DFT results

1. reconstructed, initially unterminated m-HfO₂(001) with 2 F substituting for each O (0.9 per nm²), recoil ejection of HfF from the surface, kick along the outward normal to the group HfF as a whole with ligands that it shared with its neighbours, which has 5 Hf-O and 1 F-Hf bonds to the surface and whose Hf lies 1.20 Å below the highest atom, 1.06 nm² cell at 0 K, one trajectory after a recoil of 18.98 eV, the departing fragment being the kicked atoms with any ligands that hung on them, less any that have broken away: r2SCAN molecular dynamics sphere-integrated spin magnetization of the escaping fragment at 120.42 fs 0.00 μB, sphere-integrated spin magnetization of the escaping fragment at 151.15 fs 0.00 μB, sphere-integrated spin magnetization of the escaping fragment at 185.5 fs 0.00 μB, sphere-integrated spin magnetization of the escaping fragment at 226.62 fs 0.01 μB, sphere-integrated spin magnetization of the escaping fragment at 271.46 fs 0.02 μB
2. initially bare Mo(110), then modified (added H: 7.2 per nm²), recoil ejection of MoH from the surface, kick along the outward normal to the group MoH as a whole with ligands that it shared with its neighbours, which has 10 Mo-Mo, 1 Mo-H and 2 H-Mo bonds to the surface and whose Mo lies 1.11 Å below the highest atom, 0.84 nm² cell at 0 K, one trajectory after a recoil of 8.089 eV, the departing fragment being the kicked atoms with any ligands that hung on them, less any that have broken away: r2SCAN molecular dynamics sphere-integrated spin magnetization of the escaping fragment at 13.99 fs 0.00 μB, sphere-integrated spin magnetization of the escaping fragment at 27.19 fs 2.09 μB, sphere-integrated spin magnetization of the escaping fragment at 42.59 fs 2.91 μB, sphere-integrated spin magnetization of the escaping fragment at 60.13 fs 3.58 μB, sphere-integrated spin magnetization of the escaping fragment at 82.13 fs 4.07 μB, sphere-integrated spin magnetization of the escaping fragment at 110.73 fs 4.30 μB
3. rearranged form of fluorinated β-Ga2O3(010), with terminal F and bridging F, recoil ejection of GaF from the surface, kick along the outward normal to the group GaF as a whole with ligands that it shared with its neighbours, which has 2 Ga-O, 3 Ga-F and 1 F-Ga bonds to the surface and whose Ga lies 1.57 Å below the highest atom, 1.37 nm² cell at 0 K, one trajectory after a recoil of 14.49 eV, the departing fragment being the kicked atoms with any ligands that hung on them, less any that have broken away: r2SCAN molecular dynamics sphere-integrated spin magnetization of the escaping fragment at 112.87 fs 0.00 μB, sphere-integrated spin magnetization of the escaping fragment at 143.93 fs 0.00 μB, sphere-integrated spin magnetization of the escaping fragment at 164.51 fs 0.14 μB, sphere-integrated spin magnetization of the escaping fragment at 185.03 fs 0.00 μB, sphere-integrated spin magnetization of the escaping fragment at 211.72 fs 0.00 μB